DFT results

* RaY₂Mn₂O₇ (#139): HSE06 hybrid DFT calculated E_gap 0.00 eV